Simulation summary

crystal & case & method & remark & anharmonic frequency (Morse estimate) [cm⁻¹] \\
\hline
low-cristobalite SiO$_2$(101) (single-silanol coverage: 4.9 nm⁻²) & band of the O-H stretch of weakly hydrogen-bonded OH bonded to Si (2 modes per cell) at the reacting site after the step O-HfCl3* + O → O-HfOCl2* + Cl (earlier: HfCl4 binds at O-H and loses Cl as HCl), cell area 1.6 nm² & r²SCAN+rVV10 & such values missed their lab check in r2SCAN+rVV10; the product may have lower forms; rough for a hydrogen-bonded group & 3573 \\
hydroxylated h-La$_2$O$_3$(0001) slab carrying 10.0 OH groups per nm² & band of the O-H stretch of weakly hydrogen-bonded OH bonded to three La (the lower in wavenumber of 2 such; one mode per cell) at the reacting site before the step O-H* + MoO2Cl2 → O-MoO2Cl* + HCl, cell area 1.2 nm² & r²SCAN+rVV10 & such values missed their lab check in r2SCAN+rVV10; one of several forms of this termination; rough for a hydrogen-bonded group & 3526 \\
hydroxylated alpha-Al$_2$O$_3$ (0001) carrying 15.3 × 10¹⁴ bridging OH/cm² & band of the O-H stretch of hydrogen-bonded OH bonded to two Al (one mode per cell) at the reacting site before the step O-H* + Si(nPr)Cl3 → O-Si(nPr)Cl2* + HCl, cell area 1.4 nm² & r²SCAN+rVV10 & such values missed their lab check in r2SCAN+rVV10; rough for a hydrogen-bonded group & 3376 \\